First-principles data

Crystal & Symmetry & Case & Method & Remark & Result \\
\hline
cubic Ag & Fm-3m, #225 & decohesion at a (111) layer of copper atoms substituting for silver, 3.42 Cu atoms/nm² (1 per 4 primitive surface cells), charge-neutral supercell, cleaved between atomic layers 2.37 Å apart & r²SCAN & not checked against measurements & change in the work of rigid separation from the pure host value, per copper atom 0.21 eV; maximum traction under rigid separation 13.1 GPa; relative change in peak traction with respect to the pure crystal 7.2 % \\
amorphous InGaZnO4 with 6.9 OH per nm² & - & O atom (bonded to C, and to Ga of the surface) of intact adsorbed acetic acid, coverage 0.86 per nm² & r²SCAN ΔSCF on r²SCAN+rVV10 geometries & not checked against measurements; one small patch, and a learned potential made the glass; the surface is metastable, as it has a lower form & O 1s CLS vs. C-bonded O in gas-phase AcOH -0.98 eV; initial-state O 1s chemical shift referenced to C-bonded O in the free AcOH molecule 0.66 eV; final-state relaxation contribution to the O 1s chemical shift from oxygen bonded to carbon in the free AcOH molecule -1.64 eV \\
cubic Ir & Fm-3m, #225 & under (110)[1-10] shear, all other stress components relaxed & RPBE & the same calculation in r2SCAN missed its lab check; in r2SCAN an instability sets in before the peak & ideal shear strength (first maximum of the true stress) 28.8 GPa \\
HCHO adsorbed on TiN(111) terminated by a NH monolayer that continues the N sublattice & - & undissociated, 1.08 molecules/nm² & r²SCAN+rVV10 & an idealized termination & q_ads (Bader, net) -0.07 e; Δφ upon adsorption 0.16 eV \\
a Ga dangling bond (backed by three N) near the interface of Al2O3 on Al0.25Ga0.75N(0001) & - & 0.8 Å into the Al0.25Ga0.75N from interface 1, the Ga face, (0001), of Al0.25Ga0.75N against Al2O3, Fermi level at the VBM of Al0.25Ga0.75N, against H2 molecules & HISS & one site in one model; not checked against measurements & E_f from the H-passivated site, q = +1 -2.39 eV; E_f from the H-passivated site, q = 0 1.09 eV; E_f from the H-passivated site, q = -1 5.09 eV \\
magnesium-doped ZrO2, antipolar orthorhombic phase (Pbca), 3.12% of cation sites doped, 1.56% of oxygen sites vacant as compensation & - & ε_xx = ε_yy = +1% referred to the polar phase's (111) plane, this phase's own lowest-energy orientation, one SQS realization, Zr31MgO63 & r²SCAN & not checked against measurements & min(a_pc, b_pc, c_pc) 5.077 Å; intermediate pseudo-cubic cell parameter 5.124 Å; length of the longest pseudocubic cell edge 5.298 Å \\
wurtzite CdS & P63mc & interstitial O & r²SCAN+rVV10 & - & distance between O and its nearest neighbor Cd in the -2 charge state 2.22 Å \\
Si(100)-(2×1), with one F on each dimer atom & - & Cl atom (in CH3AlCl; bonded to Al) of reacted AlMe2Cl (split into CH3AlClF (with F from the slab, on F) and CH3 (on Si)), coverage 0.85 per nm² & HSE06 ΔSCF on r²SCAN+rVV10 geometries & not checked against measurements; other products may be lower & core-level Cl 2p3/2 binding-energy shift (relative to Cl bonded to Al in gaseous AlMe2Cl) -0.37 eV \\
one silver atom adsorbed on the bare (001) face of β-phase Mo2N & - & - & rev-vdW-DF2 & the same calculation in r2SCAN+rVV10 missed its lab check on metal adatoms & E_b of the adatom relative to the free atom (negative = bound) -2.705 eV \\
the reaction CH3N* → CH2N* + H* on Mo(321) & - & - & rev-vdW-DF2 & - & C-H bond length in the transition state (breaking bond) 1.59 Å; imaginary frequency of the transition state (magnitude, rigid slab) 947 cm⁻¹; net Bader charge of the adsorbate at the transition state -1.04 e; change in forward activation energy on including zero-point energy -0.14 eV \\
gaseous Zn(OEt)2⁺ & - & doublet, cation of: diethoxozinc & ωB97X-D3(BJ) & - & Hirshfeld atomic charge of Zn 0.72 e; least positive Hirshfeld charge on one ethoxo ligand -0.13 e; most positive Hirshfeld charge on one ethoxo ligand 0.41 e; spin population (Hirshfeld) of the zinc atom 0.02; lowest Hirshfeld spin population on one ethoxo ligand 0.03; highest Hirshfeld spin population on one ethoxo ligand 0.95 \\
5-atom Cu cluster on bare bixbyite In2O3(111) & - & lowest-energy 2D structure, lying flat & r²SCAN+rVV10 & - & minimum Cu–Cu distance within the cluster 2.33 Å; d_min to surface O 1.86 Å; Σq_Bader over the cluster atoms 0.75 e; net Hirshfeld spin moment of the cluster 0.0 μB; cluster/support interaction energy with the isolated cluster kept at its adsorbed geometry (positive for attraction) 6.00 eV \\
cubic Au & Fm-3m, #225 & N_i diffusion, path: the lowest for long-range travel & RPBE & - & diffusion barrier 0.62 eV \\
fragmentation of an isolated WO2(OH) molecule into WO2⁻ and OH upon electron attachment & - & - & r²SCAN-D4//ωB97X-D3(BJ) & not checked against measurements & thermodynamic energy threshold E_thr at 0 K 3.25 eV \\
B2 NiAl & Pm-3m & Au on Ni's site & r²SCAN & not checked against measurements & elastic dipole P, with P_ij = P δ_ij (positive for expansion of the host) 9.7 eV \\
HfO2 with the monoclinic P21/c crystal structure & - & polar-phase (101) in-plane lattice, ε_∥ = -1%, this phase in its lowest-energy epitaxial orientation & r²SCAN+rVV10 & not checked against measurements; the monoclinic phase is strongly distorted & min(a_pc, b_pc, c_pc) 4.968 Å; intermediate pseudo-cubic cell parameter 5.158 Å; length of the longest pseudocubic cell edge 5.483 Å \\
α-Al2O3 & R-3c, #167 & hydrogen-vacancy pair (H_i–Va_Al), ground-state structure at each charge state q & HSE & not checked against measurements & lowest principal value of the force dipole tensor at defect charge q = -2, Fermi level at the top of the valence band (positive when it dilates the crystal) -1.0 eV; elastic dipole P_mid (intermediate eigenvalue, positive for outward expansion of the crystal), charge -2, E_F = VBM 9.6 eV; P_1 in the -2 charge state for E_F = E_v (elastic dipole principal values ordered P_1 ≥ P_2 ≥ P_3, positive for dilatation of the crystal) 13.8 eV \\
third transition state of the Si-O cleavage reaction in the aqueous etching of SiO2 by H3PO4 (modeled with the Si(OSiH3)3-OH cluster) & - & 3 further explicit waters, etchant at 1 mol/L, associative path; at this point: Si-O breaks & ωB97M-V/SMD//B3LYP-D4 & - & Si-O WBO (bond to leaving group) 0.21; IAO charge on the central Si atom 1.90 e; net atomic charge of the leaving O from IAO population analysis -0.72 e \\
isolated neutral Pd–Ba atom pair & - & lowest state found, head-on (180° c.m. scattering), c.m. energies & scalar-relativistic LDA & not checked against measurements & r_min at 1000 eV 0.722 Å; r_min at 3000 eV 0.523 Å \\
gas-phase reaction GaCp3 + H2O → GaCp2(OH) + CpH & - & - & ωB97M(2)//PBE0-D3(BJ) & not checked against measurements & reaction enthalpy at 298 K -10.5 kJ mol⁻¹ \\
amorphous GaZnO_x (Ga/Zn = 1/1) & - & O atom (bonded to 4 Zn; 3.59 Å from the defect) at an O vacancy (charge 0; the missing O was bonded to 1 Ga and 2 Zn; nearest metals Ga at 1.4 Å, Zn at 1.6 Å, Zn at 2.2 Å, Ga at 3.1 Å and Ga at 3.5 Å) & r²SCAN & not checked against measurements; a learned potential made the glass; with the core hole its sign may differ & initial-state ΔBE(O 1s) vs. the O mean in the defect-free film 0.09 eV; initial-state ΔBE(O 1s) vs. the same atom without the defect -0.04 eV \\
scission of TiH(CH3)Cl2* into Ti(CH3)Cl2* and H* on γ-TiAl(110) terminated by Al & - & - & harmonic transition-state theory on RPBE//rev-vdW-DF2 & may include the slab's own magnetism & lg(k_rev/s⁻¹) at 300 °C, site-normalised, unit coverages 8.9 \\
rutile TiO2 with 2 Al for Ti and 1 O vacancy in 16 formula units & - & lowest arrangement found, (110) film at 0% biaxial strain, space group Fmm2 & r²SCAN+rVV10 & not checked against measurements; for one orientation of the dopants & O character of the VBM 0.98; proportion of the conduction band edge derived from titanium states 0.95; proportion of the conduction band edge derived from oxygen states 0.05 \\
the reaction Rh(CH3C(CH2)CH3)Cl2* → RhCl2* + CH3C(CH2)CH3* on Al/Rh-terminated RhAl(110) & - & - & optB88-vdW//rev-vdW-DF2 & this method puts whole depositions too far uphill & ΔE of reaction with adsorbates at infinite separation -0.15 eV \\
an isolated pair of neutral Ne and Zn atoms & - & lowest electronic state found, relative to the separate atoms & scalar-relativistic Hartree-Fock & not checked against measurements & pair potential V(r) at r = 0.15 Å 10104.5 eV; pair potential V(r) at r = 0.2 Å 5761.9 eV; pair potential V(r) at r = 0.25 Å 3659.2 eV; pair potential V(r) at r = 0.3 Å 2440.2 eV; pair potential V(r) at r = 0.35 Å 1639.1 eV; pair potential V(r) at r = 0.4 Å 1132.8 eV \\
5-layer stack of BN in Ab Bc Ca Bc Cb stacking & - & stacking written from the bottom layer up, anion sites capitalized & rev-vdW-DF2 with spin-orbit coupling & not checked against measurements & E_C(M) − E_vac,top -1.776 eV; layer-projected weight of the conduction band minimum (CBM) on layer 1 from the bottom 5 %; layer-projected weight of the conduction band minimum (CBM) on layer 2 from the bottom 18 %; layer-projected weight of the conduction band minimum (CBM) on layer 3 from the bottom 50 %; layer-projected weight of the conduction band minimum (CBM) on layer 4 from the bottom 21 %; layer-projected weight of the conduction band minimum (CBM) on layer 5 from the bottom 6 % \\
amorphous SiO2 with 4.1×10¹⁴ OH/cm² & - & tetrakis(dimethylamido)zirconium adsorbed on a full inhibitor layer of (dimethylamino)trimethylsilane (bound by SiMe3(NMe2) + H* → SiC3H9* + C2H7N; 2.8 per nm²), cell footprint 1.45 nm² & rev-vdW-DF2//r²SCAN+rVV10 & not checked against measurements; one patch of a glass that a learned potential made; the slab has a lower form & adsorption energy for molecular (undissociated) adsorption, negative if favourable -0.61 eV \\
isolated neutral H–Ni atom pair & - & lowest electronic state found, relative to the separated-atom limit & scalar-relativistic ωB97M-V & not checked against measurements & pair potential V(r) at r = 1.2 Å -2.188 eV \\
β-Si3N4(0001) with 6.0 OH and 6.0 NH per nm², carrying the product of O-H* + Ru(tmm)(CO)3 → O-Ru(CO)3(tmm·H)* & - & reaction Ru(CO)3(tmm·H)* + H2 → Ru(CO)2(tmm·H)(H2)* + CO, supercell area 1.50 nm², p_gas = 10 Pa & transition-state theory on ωB97M-V//r²SCAN+rVV10 & not checked against measurements; a lower path may exist; the ligand could probably leave far faster unaided; the slab has a lower form & lg(r_net / s⁻¹) per site, competing pathways excluded, T = 150 °C -5.2; lg(r_net / s⁻¹) per site, competing pathways excluded, T = 250 °C -3.1; lg(r_net / s⁻¹) per site, competing pathways excluded, T = 350 °C -1.7; lg(r_net / s⁻¹) per site, competing pathways excluded, T = 450 °C -0.6 \\
second transition state in the aqueous cleavage of the Si-O bond of Si(OH)3-OAs(OH)2 (a cluster model of arsenic-doped oxide) by water & - & 3 further explicit waters, in pure water, associative path; at this point: H transfer & ωB97M-V/SMD//B3LYP-D4 & - & Si-O WBO (bond to leaving group) 0.57; IAO charge on the central Si atom 1.86 e; net atomic charge of the leaving O from IAO population analysis -0.96 e \\
aqueous conversion of [Ce(HO2)(H2O)7]³⁺ (distorted capped square antiprismatic, singlet, ligand bound by 1 O and 1 OH, protonated at coordinated O) to [Ce(HO2)(H2O)6]³⁺ (square antiprismatic, singlet, ligand bound by 1 O and 1 OH, protonated at coordinated O) & - & balanced by liquid water; ligand, in any protonation state: peroxide & r²SCAN-D4/SMD//B3LYP-D4 with no outer waters & not checked against measurements & standard Gibbs free energy change at 25 °C 11.1 kJ mol⁻¹ \\
Al atom inserted into amorphous La2Si2O7 & - & for q = +1, averaged over cells with only the lowest-energy site of each counted & r²SCAN & a learned potential made the glass & Bader charge of Al 1.87 e; total magnetisation 0 μB \\